DFT results

Crystal & System & Method & Remark & Reactive adsorption energy from the gas (negative if exothermic) [eV] \\
\hline
GaMe3 adsorbed on Si(100)-(2×1), with one Cl on each dimer atom & coverage 0.85 per nm², reacted: split into GaC2H6Cl (with Cl from the surface, unbound) and CH3 (on Si), 1 Ga-C bond opened & HSE06-D3//r2SCAN+rVV10 & not checked against measurements; other products may be lower & -1.21 \\
SiI$_4$ adsorbate on the clean (0001) surface of ruthenium & coverage 0.99 per nm², reacted: split into Si (on Ru) and 4 × I (on Ru), 4 I-Si bonds opened & vdW-DF2 & the same calculation in r2SCAN+rVV10 missed its lab check & -5.90 \\
atomic S adsorbed on α-cristobalite SiO2(101) with 4.9 single silanols per nm² & coverage 0.61 per nm², reacted: SOH (with OH from the surface, on Si) & RPBE-D3//r2SCAN+rVV10 & the same calculation in r2SCAN+rVV10 missed its lab check; other products may be lower & -1.45 \\
ruthenocene on clean Ni(111) & coverage 1.20 per nm², reacted: split into RuC10H9 (on Ni) and H (on Ni), 1 C-H bond opened & vdW-DF2 & the same calculation in r2SCAN+rVV10 missed its lab check; other products may be lower & -0.30 \\
Si$_2$H$_6$ on pristine rutile-type SnO$_2$(110) & coverage 0.78 per nm², reacted: split into 2 × SiH3 (on O), 1 Si-Si bond opened & rev-vdW-DF2//r2SCAN+rVV10 & not checked against measurements; electrons probably enter the slab's conduction band, so it's sensitive to the cell and method; depends on the slab's thickness; other products may be lower & -4.20 \\
H$_2$O adsorbed on the bare a-InGaZnO$_4$ surface (a = amorphous) & coverage 0.86 per nm², reacted: split into OH (on Ga and In) and H (on O), 1 O-H bond opened & ωB97M-V//r2SCAN+rVV10 & not checked against measurements; one small patch, and a learned potential made the glass; other products may be lower & -1.48 \\
SiH2(NHtBu)2 adsorbed on fluorinated β-Ga2O3(010), with 2.9 terminal F and 8.7 bridging F per nm² & coverage 0.49 per nm², reacted: split into SiC8H21N2F (with F from the surface, on Ga) and H (on Ga), 1 Si-H bond opened & HSE06-D3//r2SCAN+rVV10 & not checked against measurements; the surface is metastable, as it has a lower form; other products may be lower & -3.17 \\
SiH3Cl adsorbed on hydroxylated monoclinic HfO2(-111), with 2.3 terminal OH and 2.3 bridging OH per nm² & coverage 0.76 per nm², reacted: split into SiH3 (on Hf and O) and Cl (on Hf), 1 Si-Cl bond opened & HSE06-D3//r2SCAN+rVV10 & not checked against measurements; other products may be lower & -1.99 \\
Si$_2$H$_6$ adsorbate on the clean (110) surface of tungsten & coverage 0.88 per nm², reacted: split into 2 × SiH3 (on W), 1 Si-Si bond opened & RPBE & the same calculation in r2SCAN+rVV10 missed its lab check; other products may be lower & -4.08 \\
AlHMe2 adsorbed on bare α-Al2O3(0001) & coverage 0.73 per nm², reacted: split into AlCH3 (on O), H (on Al) and CH3 (on Al), 1 Al-H and 1 Al-C bonds opened & rev-vdW-DF2//r2SCAN+rVV10 & not checked against measurements; counts from the monomer, though the vapour can be largely dimers & -4.12 \\
SiCl4 adsorbed on GaN(10-10), with one NH2 on each top Ga and one H on each top N & coverage 1.01 per nm², reacted: split into SiNH2Cl3 (with NH2 from the surface, unbound) and Cl (on Ga), 1 Si-Cl bond opened & ωB97M-V//r2SCAN+rVV10 & not checked against measurements; other products may be lower & -1.58 \\
SiH2Cl2 adsorbed on Mo(110), with half a layer of O in threefold hollows (2×1) & coverage 0.89 per nm², reacted: split into SiH2Cl (on O) and Cl (on Mo), 1 Si-Cl bond opened & rev-vdW-DF2 & not checked against measurements; other products may be lower & -1.66 \\
adsorbed B$_2$H$_6$ on clean NiAl(110) & coverage 1.08 per nm², reacted: split into B2H5 (on Al and Ni) and H (on Ni), 2 B-H bonds opened & rev-vdW-DF2 & the same calculation in r2SCAN+rVV10 missed its lab check; other products may be lower & -1.30 \\
SiCl$_4$ on the bare Ge(111) (2×2) adatom–rest-atom surface & coverage 0.60 per nm², reacted: split into SiCl3 (on Ge) and Cl (on Ge), 1 Si-Cl bond opened & RPBE-D3//r2SCAN+rVV10 & the same calculation in r2SCAN+rVV10 missed its lab check; other products may be lower & -1.31 \\
XeF$_2$ on fluorinated wurtzite ZnO(10$\bar{1}$0), surface F density 11.9 × 10¹⁴ cm⁻² & coverage 0.75 per nm², reacted: split into XeF (on O) and F (on Zn), 1 Xe-F bond opened & RPBE-D3//r2SCAN+rVV10 & not checked against measurements; the surface is metastable, as it has a lower form; other products may be lower & -0.63 \\
β-Si$_3$N$_4$(0001) surface bearing 6.0 NH$_2$ and 6.0 NH per nm², with adsorbed ClF$_3$ & coverage 0.67 per nm², reacted: split into F2Cl (unbound) and F (on N), 1 Cl-F bond opened & RPBE-D3//r2SCAN+rVV10 & not checked against measurements; other products may be lower & -1.95 \\